DFT results

When ScRhGa (No. 187) is calculated with PET-MAD-S 1.6 (machine-learned potential), the bulk modulus B_0 is 121 GPa.